With HSE06+rVV10 on r2SCAN+rVV10 geometries, we obtain for one Zr atom on free-standing monolayer 1H-WS2 with two neighbouring S vacancies in the upper face (where it lands from above, in a periodic sheet of 79 atoms) a HOMO level, with the atom-side vacuum level as zero of -5.61 eV and an energy of the lowest unoccupied state referenced to the atom-side vacuum level of -4.03 eV. Calculations on single In atom on suspended 1H-MoS$_2$ monolayer with a nearest opposite-face pair of S vacancies at 6% biaxial tension (adsorption minimum, periodically repeated 79-atom sheet) with HSE06+rVV10 on r2SCAN+rVV10 geometries yield a HOMO level, with the atom-side vacuum level as zero of -5.99 eV and an energy of the lowest unoccupied state referenced to the atom-side vacuum level of -5.49 eV. With r2SCAN+rVV10, we obtain for a lone indium (In) atom on free-standing pristine monolayer 1H-WSe$_2$, lattice stretched 2% in both in-plane directions (adsorption minimum, periodically repeated 81-atom sheet) (remark: the spin state depends on the k-mesh) a HOMO level, with the atom-side vacuum level as zero of -3.71 eV and an energy of the lowest unoccupied state referenced to the atom-side vacuum level of -3.63 eV.